HSE06-D3//r2SCAN+rVV10 run on CoCp(CO)2 adsorbed on α-quartz SiO2(0001) with 9.7 geminal silanols per nm², coverage 0.70 per nm², intact (remark: the same calculation in r2SCAN+rVV10 missed its lab check) finished: adsorption energy (negative if bound) = -0.48 eV